Calculated properties

Task: estimate the DFT (PBEsol) result for FLaSe in P63mc.
Answer: formation energy -2.85 eV/atom